DFT-r2SCAN predicts that Ta4WSi3 (space group #140) has an atomic volume of 15.4 Å^3/atom. DFT-r2SCAN predicts that nickel monogermanide (space group #198) has a heat of formation of -0.08 eV/atom. r²SCAN+rVV10 predicts that Bi3InS6 (space group #11) has a density of 6.37 g cm⁻³, an E_compound − E_competing phases of 23 meV/atom and a cohesive energy of 3.39 eV/atom. DFT-r2SCAN predicts that an isolated Ac impurity in AcZr35 (space group #187) has a solution energy E_sol of the solute of 1.30 eV, a dopant solution energy at the solubility limit of 1.30 eV, a volume change per dopant atom of 12.8 Å³ and an Eb (solute–vacancy) of 0.65 eV. DFT-r2SCAN gives the (110) surface of Ba13Ta16O48 (space group Fm-3m) a specific surface energy of 1.60 J/m². r²SCAN+rVV10 predicts that Zn3Al2Sb2Te3 (space group #5) has a calculated minimum direct band gap of 1.84 eV. derived from a search for surface states (r²SCAN) gives AgGaSi3H2Br3 (space group #12) a semilocal Eg(surface)/Eg(bulk) of 100 %. r²SCAN+rVV10 predicts that the (211) surface of Ba4Bi2Te (space group I-42d) (remark: perhaps lowered by a distortion) has a specific surface energy of 0.60 J/m². HSE06+D3 predicts that InAl3Sb4 (space group #215) has an atomic volume of 29.4 Å^3/atom. DFT-r2SCAN predicts that Sc4Zr2Cu8Be12Zn3 (space group #12) has a bulk modulus of 121 GPa. DFT-r2SCAN gives Ta7PtB8 (space group #47) a magnetization M of 0.00 Bohr magnetons per atom. DFT-r2SCAN gives V2TeO7 (010) (space group #19) (remark: perhaps lowered by a distortion) a specific surface energy of 0.27 J/m². the study of doping limits (r²SCAN+rVV10, against HSE06's band edges) predicts that CsGaSb4Si2Se12 (space group P-42c) has a Fermi-level limit for hole doping, measured upward from the top of the valence band of 1.02 eV, a CBM energy minus n-type Fermi-level pinning energy of 0.72 eV and a lower of the two doping limits, each measured into the gap from its band edge of 0.72 eV. DFT-r2SCAN predicts that Ta5WCrC5 (space group #129) has a heat of formation of -0.56 eV/atom. DFT-r2SCAN predicts that Na2Hf2As2O (space group #139) has an atomic volume of 20.2 Å^3/atom. r²SCAN+rVV10 gives the point defect Vac_Se^{×} in ZnSc2Se4 (space group #62) a change in total cell magnetization due to one vacancy of 0.00 Bohr magnetons.